DFT results

crystal  case  functional  remark  FS energy referenced to the separated reactants, neutral site and gas-phase H2 [eV]
an O vacancy near the interface of amorphous Al2O3 on bixbyite In2O3(001)  1.9 Å into the amorphous Al2O3 from interface 2, total charge 0, reaction: the O vacancy + H2 → 2 H on its cations  HSE06  one path at one site in one model; may include a change elsewhere in the stack; not checked against measurements  -0.80
normal Al-O bond near the interface of a-Al2O3 on a-InGa3Zn2O8  1.9 Å into the amorphous Al2O3 from interface 1, total charge 0, reaction: Al-O + H2 → Al-H + H-O  r2SCAN+rVV10  one path at one site in one model; the bonds that change differ from those named; the end is hardly a minimum; not checked against measurements  2.39
normal Al-O bond near the interface of a-Al2O3 on a-In3GaZn2O8  2.8 Å into the amorphous Al2O3 from interface 2, total charge 0, reaction: Al-O + H2 → Al-H + H-O  r2SCAN+rVV10  one path at one site in one model; the products have a lower arrangement; not checked against measurements  1.83
oxygen vacancy near the a-HfO2/a-InGaZn4O7 interface  1.8 Å into the amorphous InGaZn4O7 from interface 1, total charge 0, reaction: the O vacancy + H2 → 2 H on its cations  r2SCAN  one path at one site in one model; not checked against measurements  0.27